Calculated properties

- Ca8Ni3Pt (space group Pm): r2SCAN shortest bond length from Ni to its first coordination sphere 2.344 angstrom, first-shell Ni bond distance (max.) 2.531 angstrom
- LaMnRuP₂ (space group C2, No. 5): SevenNet-l3i5 (machine-learned potential) mean atomic volume 17.2 Å^3/atom